compound	system	theory	remark	outward kinetic energy left to the Br once it has escaped (estimated after a recoil of 5.904 eV) [eV]	outward kinetic energy left to the Br once it has escaped (estimated after a recoil of 7.103 eV) [eV]
hydroxylated α-Al2O3(0001), with 15.3 bridging OH per nm², then modified (OH replaced by Br: 0.7 per nm²)	recoil ejection of Br from the surface, kick along the outward normal to the Br atom, which has 1 Br-Al bond to the surface and is outermost, 1.37 nm² cell at 0 K	r2SCAN molecular dynamics	not checked against measurements	0.43	1.62